Simulation summary

When the reaction SiH2* → SiH* + H* (decomposition of an adsorbed fragment; the group's H moves to a surface Ge atom that is bonded to its site) bridging neighbouring atoms of two dimers in one row (Ge and Ge) on otherwise clean Ge(001)-2×1 (2.56 nm² cell) is calculated with transition-state theory on rev-vdW-DF2//r2SCAN+rVV10 (remark: r2SCAN+rVV10 missed its lab check on barriers), the log10 of the rate constant of crossing the barrier in s⁻¹ (300 °C) is 4.4, the log10 of the rate constant of crossing the barrier in s⁻¹ (400 °C) is 5.7 and the log10 of the rate constant of crossing the barrier in s⁻¹ (500 °C) is 6.7. When the reaction of H3PO4 with Y(OH)F(H2O)–OY(OH)2(H2O) (model compound for Y2O3) that cleaves the Y–O linkage in aqueous solution (3 further explicit waters, etchant at 1 mol/L, a path on which the metal first binds the new group) is calculated with B3LYP-D4/C-PCM (remark: this method missed its lab check; the vibrations don't confirm a saddle; the metal has fewer neighbors than in many solids, so may react far more easily than its film; the metal may hold too few waters; ωB97M-V's barriers on metals are below measured ones; forms with a further bridge, which can be much lower, were left out), the Gibbs energy rise at 25 °C (between the two points that set ωB97M-V's barrier) is 26.5 kJ/mol. We ran DFT-r2SCAN on an In atom (bonded to 6 O; 3.16 Å from the defect) at interstitial H (charge +1; as a hydroxyl; nearest metals In at 2.5 Å, Ga at 2.5 Å, Zn at 2.5 Å, In at 2.5 Å and In at 3.0 Å) in InGaZnO4 (amorphous) (remark: such values missed their lab check, which had only other elements; a learned potential made the glass) and found that its quadrupole coupling C_Q of ¹¹⁵In is -99 MHz and its field-gradient asymmetry η is 0.70. When a surface W atom (bonded to H and 10 W, and to C of the adsorbate; level with the adsorbate-free surface's top heavy atom; one of 3 alike) beside intact adsorbed Ru(EtCp)2 on bare W(110) (coverage 0.88 per nm²) is calculated with r2SCAN on r2SCAN+rVV10 geometries (remark: partly dissociated, with a bond stretched by over 18%), the Bader charge of W (ground state) is 0.17 e, the Bader charge of W (with the core hole, counting its charge) is -0.42 e and the range of the initial-state W 4f7/2 shifts over the like atoms (highest less lowest) is 0.32 eV. We ran harmonic transition-state theory on optB88-vdW//rev-vdW-DF2 on the elementary step *MoO(N(CH3)2) → *MoO + *N(CH3)2 on the (111) surface of molybdenum (remark: the same calculation in rev-vdW-DF2 missed its lab check on barriers) and found that its log10 of the forward rate constant in s⁻¹ (200 °C) is 6.9, its log10 of the forward rate constant in s⁻¹ (300 °C) is 8.0, its log10 of the forward rate constant in s⁻¹ (400 °C) is 8.8 and its log10 of the backward rate constant in s⁻¹ (300 °C, per site at unit coverages) is 10.3. We ran r2SCAN+rVV10 on the reaction O-H* + SiMe2(nBu)(NMe2) → O-SiMe2(nBu)* + HNMe2 (SiMe2(nBu)(NMe2) = butyl(dimethylamino)dimethylsilane) on methylated a-SiO2 representing SiOCH, with surface densities of 2.8 nm⁻² for Si-CH3 and 1.4 nm⁻² for OH (1.45 nm² cell) (remark: not checked against measurements; one patch of a glass that a learned potential made; the slab may have a lower form) and found that its reaction energy (from the separated reactants to the adsorbed products) is -1.55 eV, its reaction energy (from the separated reactants to the separated products) is -1.28 eV and its desorption energy of the gaseous product is 0.27 eV. When a free-standing (0001) film of 3 cation layers cut from wurtzite (P63mc) GaN (2×2 cell, with 3 × (F⁻ added on the positive face and H⁺ added on the negative face) per 35 Å² cell) is calculated with r2SCAN+rVV10 (remark: not checked against measurements), the spacing between cation layers 1 and 2 (counted from the polarization's positive face) is 2.591 Å and the spacing between cation layers 2 and 3 (counted from the polarization's positive face) is 2.599 Å. When the gas-phase reaction Sb(OEt)3 → Sb(OEt)2 + OEt is calculated with ωB97M-V//PBE0-D3(BJ) (remark: not checked against measurements), the bond dissociation enthalpy at 298 K is 316.0 kJ/mol, the Gibbs energy of reaction at 298 K and 1 bar is 259 kJ/mol, the Gibbs energy of reaction at 500 K and 1 bar is 219 kJ/mol and the Gibbs energy of reaction at 700 K and 1 bar is 179 kJ/mol.